PBEsol predicts that Ga3AlSb2As2 (space group Pmm2) (remark: doubtful: the gap is so narrow that the bands may be inverted) has an average electron effective mass of 0.02 m_e.